Computed values

We ran DFT (r2SCAN) on a Cl dopant on a N site (Cl_N) in CuPN2 (I-42d) (1 in 16) and found that its substitution energy E_sub is 4.89 eV.
When sodium acid fluoride (001) (Pnnm) (8.6 Å film) is calculated with BLYP, the ionization potential is 7.91 eV.
When Sr substituting for Ba in BaSO4 (Pnma) (1 in 8) is calculated with hybrid DFT (HSE06), the theoretical largest gap near EF is 8.040 eV and the theoretical HOMO-LUMO gap is 8.040 eV.
When SrIrCuZn (11-20) (R3m) (10.7 Å film) is calculated with r2SCAN+SOC, the workfunction is 3.48 eV.